First-principles data

* 4H-SiC [P63mc], Sr on C's site, on the 2a site with 4 Si neighbours at a mean 1.89 Å: DD-RSH-CAM (remark: a charge may not be stable; an unsure finite-size correction) transition level ε(5+/4+) measured from the VBM 0.09 eV, transition level ε(5+/4+) measured down from the CBM 3.24 eV
* InGaZnO4 [P2/m], Sn on Ga's site next to a vacancy of O, with its cations ordered, on the O site with 2 Ga + 2 Zn neighbours at a mean 1.99 Å, net spin 1 μB at charge +2 and 0 μB at charge +1: HISS (remark: one charge is never the lowest (negative U); the pair isn't bound at some charges; this method missed its lab check) transition level ε(2+/+) measured from the VBM 1.63 eV, transition level ε(2+/+) measured down from the CBM 2.42 eV
* Ti on W's site beside an adatom of H in free-standing monolayer 2H-WS2: HSE06 (remark: the same atoms are lower as another defect; such values missed their lab check) transition level ε(0/−) measured from the VBM 0.87 eV, transition level ε(0/−) measured down from the CBM 1.50 eV, vacuum-referenced (0/-1) charge transition level -5.25 eV
* monoclinic ZrO2 [P21/c], Zr-site Ca: HSE06 (remark: the host's gap may be too narrow) transition level ε(0/2−) measured from the VBM 1.28 eV, transition level ε(0/2−) measured down from the CBM 3.98 eV
* O2 on S's site in free-standing monolayer 1T-SnS2: r2SCAN+rVV10 (remark: one charge is never the lowest in HSE06 (negative U); such values missed their lab check) transition level ε(2+/+) measured from the VBM 0.19 eV, transition level ε(2+/+) measured down from the CBM 1.76 eV, vacuum-referenced (+2/+1) charge transition level -6.92 eV, transition level ε(+/0) measured from the VBM 0.02 eV, transition level ε(+/0) measured down from the CBM 1.93 eV, vacuum-referenced (+1/0) charge transition level -7.09 eV
* alpha-As2Se3, interstitial Zn atom: G0W0 from r2SCAN + r2SCAN+rVV10 relaxation energies (remark: a lower state may be missing; not converged with the cell's size; not checked against measurements) transition level ε(2+/0) measured from the VBM 1.31 eV
* AlN, Al-site In: DD-RSH-CAM (remark: a charge may not be stable) transition level ε(0/2−) measured from the VBM 6.26 eV, transition level ε(0/2−) measured down from the CBM 0.14 eV
* Bi on O's site in free-standing monolayer BiOCl: r2SCAN+rVV10 with spin–orbit coupling (remark: the same atoms are lower as another defect; one charge is never the lowest in HSE06 (negative U); such values missed their lab check) transition level ε(+/0) measured from the VBM 1.84 eV, transition level ε(+/0) measured down from the CBM 1.00 eV, vacuum-referenced (+1/0) charge transition level -5.89 eV, transition level ε(0/−) measured from the VBM 1.76 eV, transition level ε(0/−) measured down from the CBM 1.09 eV, vacuum-referenced (0/-1) charge transition level -5.98 eV
* free-standing 2H-MoS2 monolayer with Fe at the Mo site: dielectric-dependent range-separated hybrid r2SCAN (remark: such values missed their lab check) transition level ε(+/0) measured from the VBM 0.85 eV, transition level ε(+/0) measured down from the CBM 1.90 eV, vacuum-referenced (+1/0) charge transition level -5.81 eV, transition level ε(0/−) measured from the VBM 1.67 eV, transition level ε(0/−) measured down from the CBM 1.08 eV, vacuum-referenced (0/-1) charge transition level -4.99 eV
* polar orthorhombic HfO2 [Pca21], interstitial W atom: r2SCAN with HSE06 band edges (remark: a lower state may be missing; spin-orbit coupling matters here, and is left out; less sure for a partly filled d or f shell; an unsure finite-size correction; the host's gap may be too narrow) transition level ε(6+/5+) measured from the VBM 1.43 eV, transition level ε(6+/5+) measured down from the CBM 4.65 eV, transition level ε(5+/4+) measured from the VBM 1.99 eV, transition level ε(5+/4+) measured down from the CBM 4.09 eV
* diamond cubic Si [Fd-3m], Ga on Si's site next to a vacancy of Si, net spin 0 μB at charge +1 and 1 μB at charge 0: DD-r2SCAN transition level ε(+/0) measured from the VBM 0.23 eV, transition level ε(+/0) measured down from the CBM 0.92 eV
* N_O in amorphous In-Ga oxide (In:Ga = 3:1), at the oxygen site bound to gallium at 1.84 and 1.88 Å and to indium at 2.18 Å before defect formation: HSE06 (remark: a learned potential made the glass; not checked against measurements, and a related check on crystals missed; one site in one model) transition level ε(+/−) measured from the VBM 1.82 eV
* triclinic ZrHfO4 [P-1], Hf-site Si, ordered alloy: DD-RSH-CAM (remark: a charge may not be stable) transition level ε(0/−) measured from the VBM 5.44 eV, transition level ε(0/−) measured down from the CBM 1.08 eV, transition level ε(−/2−) measured from the VBM 5.63 eV, transition level ε(−/2−) measured down from the CBM 0.88 eV
* wurtzite BeO [P63mc], Y on Be's site: DD-RSH-CAM (remark: an unsure finite-size correction; the host's gap may be too wide; this method missed its lab check) transition level ε(3−/5−) measured from the VBM 10.92 eV, transition level ε(3−/5−) measured down from the CBM 0.76 eV
* free-standing 2H-WSe2 monolayer with N at the Se site: rev-vdW-DF2 (remark: such values missed their lab check) transition level ε(+/0) measured from the VBM -0.27 eV, transition level ε(+/0) measured down from the CBM 1.87 eV, vacuum-referenced (+1/0) charge transition level -5.58 eV, transition level ε(0/−) measured from the VBM 0.64 eV, transition level ε(0/−) measured down from the CBM 0.96 eV, vacuum-referenced (0/-1) charge transition level -4.67 eV
* β-Ga2O3 [C2/m], Ga-site Pt, most stable geometry for each charge state: r2SCAN (remark: one charge would lose its carrier to a band; not checked against measurements) transition level ε(0/−) measured from the VBM 3.33 eV, ∂(ε(0/-1) − E_VBM)/∂P 20 meV/GPa, rate of change with pressure of E_C − E_T for the (0/-1) level 25 meV/GPa
* monoclinic Al7InN8 [Cm], Al-site B, ordered alloy, Wyckoff position 4b, coordinated by 4 N at an average distance of 1.89 Å: DD-RSH-CAM transition level ε(3+/+) measured from the VBM 0.43 eV, transition level ε(3+/+) measured down from the CBM 4.79 eV, transition level ε(+/0) measured from the VBM 1.61 eV, transition level ε(+/0) measured down from the CBM 3.61 eV
* interstitial oxygen in amorphous indium zinc oxide (In:Zn = 1:5), where at net charge 0 the defect is a peroxide dumbbell, its two O ends bound to Zn at 1.99/2.01/2.30 Å and 1.96/2.05 Å respectively: HSE06 (remark: a learned potential made the glass; not checked against measurements, and a related check on crystals missed; one site in one model) transition level ε(0/2−) measured from the VBM 1.59 eV
* F substituting for Se in free-standing monolayer 1T-ZrSe2: r2SCAN+rVV10 with spin–orbit coupling (remark: a shallow level, mostly set by the cell's size; depends on the cell's size; such values missed their lab check) transition level ε(+/0) measured from the VBM 0.55 eV, transition level ε(+/0) measured down from the CBM 0.14 eV, vacuum-referenced (+1/0) charge transition level -5.29 eV
* low quartz (SiO2), O-site B: HSE06 (remark: the host's gap may be too narrow) transition level ε(0/−) measured from the VBM 5.35 eV, transition level ε(0/−) measured down from the CBM 2.47 eV, transition level ε(−/2−) measured from the VBM 6.24 eV, transition level ε(−/2−) measured down from the CBM 1.59 eV
* α-Al2O3 [R-3c], Pd on Al's site, net spin 1 μB at charge 0 and 2 μB at charge -1: DD-r2SCAN transition level ε(0/−) measured from the VBM 4.22 eV, transition level ε(0/−) measured down from the CBM 5.93 eV
* N-for-S substitution in suspended single-layer penta-PdS2: dielectric-dependent range-separated hybrid r2SCAN (remark: such values missed their lab check) transition level ε(+/0) measured from the VBM 0.46 eV, transition level ε(+/0) measured down from the CBM 2.30 eV, vacuum-referenced (+1/0) charge transition level -6.07 eV, transition level ε(0/−) measured from the VBM 2.44 eV, transition level ε(0/−) measured down from the CBM 0.32 eV, vacuum-referenced (0/-1) charge transition level -4.09 eV
* rhombohedral Bi2Te3, interstitial C atom: HSE06 (remark: a lower state may be missing; spin-orbit coupling matters here, and is left out; a charge may not be stable; this method missed its lab check) transition level ε(4+/3+) measured from the VBM 0.20 eV, transition level ε(4+/3+) measured down from the CBM 0.63 eV, transition level ε(3+/2+) measured from the VBM 0.22 eV, transition level ε(3+/2+) measured down from the CBM 0.61 eV
* Nb on Mo's site in free-standing monolayer MoSSe (Janus 2H): r2SCAN+rVV10 with spin–orbit coupling (remark: such values missed their lab check) transition level ε(0/−) measured from the VBM 0.46 eV, transition level ε(0/−) measured down from the CBM 1.14 eV, vacuum-referenced (0/-1) charge transition level -5.36 eV
* alpha-GeSe [Pnma], interstitial N: r2SCAN+rVV10 with HSE06 band edges (remark: a lower state may be missing) transition level ε(+/−) measured from the VBM 0.16 eV, transition level ε(+/−) measured down from the CBM 1.20 eV
* freestanding 1T-HfS2 monolayer with one C adatom: dielectric-dependent range-separated hybrid r2SCAN (remark: the same atoms are lower as another defect; such values missed their lab check) transition level ε(2+/+) measured from the VBM 0.83 eV, transition level ε(2+/+) measured down from the CBM 2.22 eV, vacuum-referenced (+2/+1) charge transition level -6.66 eV, transition level ε(+/0) measured from the VBM 1.39 eV, transition level ε(+/0) measured down from the CBM 1.66 eV, vacuum-referenced (+1/0) charge transition level -6.10 eV
* GaN, Ga-site Cu, μ_tot(q = -1) = 1 μB, μ_tot(q = -2) = 0 μB: HISS (remark: this method missed its lab check) transition level ε(−/2−) measured from the VBM 3.26 eV, transition level ε(−/2−) measured down from the CBM 0.80 eV
* rutile GeO2, O-site Si: r2SCAN with HSE06 band edges (remark: an unsure finite-size correction; the host's gap may be too narrow; the carriers probably lie mostly on the host's atoms) transition level ε(4+/2+) measured from the VBM 2.32 eV, transition level ε(4+/2+) measured down from the CBM 1.44 eV
* monoclinic Al7GaN8 [Cm], Ga-site Zr, ordered alloy: HSE06 (remark: less sure for a partly filled d or f shell; a lower state may be missing; a charge may not be stable; the host's gap may be too narrow; this method missed its lab check) transition level ε(0/−) measured from the VBM 5.19 eV, transition level ε(0/−) measured down from the CBM 0.04 eV
* InP, In-site Pd: DD-RSH-CAM (remark: less sure for a partly filled d or f shell; a charge may not be stable) transition level ε(−/2−) measured from the VBM 1.32 eV, transition level ε(−/2−) measured down from the CBM 0.13 eV
* wurtzite InN [P63mc], interstitial Mg: HSE06 + a hydrogenic model with r2SCAN's band mass (remark: an unsure finite-size correction; a lower state may be missing; this method missed its lab check) transition level ε(2+/+) measured from the VBM 0.66 eV, transition level ε(2+/+) measured down from the CBM 0.02 eV, transition level ε(+/0) measured from the VBM 0.68 eV, transition level ε(+/0) measured down from the CBM 0.00 eV
* complex of two neighboring same-plane S vacancies in a suspended monolayer of puckered SnS: dielectric-dependent range-separated hybrid r2SCAN (remark: an unsure charge correction; such values missed their lab check) transition level ε(−/2−) measured from the VBM 2.17 eV, transition level ε(−/2−) measured down from the CBM 0.91 eV, vacuum-referenced (-1/-2) charge transition level -3.50 eV